Q: What does r²SCAN+rVV10 give for tetragonal (P42/nmc) Hf0.5Zr0.5O2 (clamped to the polar phase's (011) plane at -3% biaxial strain, in its own lowest orientation, one quasi-random Hf16Zr16O64 cell) (remark: the tetragonal cell is distorted, and is tetragonal only on average)?
A: The mean Born charge of hafnium is 5.10 e, the mean Born charge of zirconium is 5.20 e and the mean Born charge of oxygen is -2.57 e.